anti-Ruddlesden–Popper Bi2Ca4O by SOGGA11-X → calculated min. direct gap 3.280 eV
O7Sb4Se (P-1, no. 2) by BLYP+D3 (remark: doubtful: the gap is so narrow that the bands may be crossed or inverted) → calculated min. direct gap 0.400 eV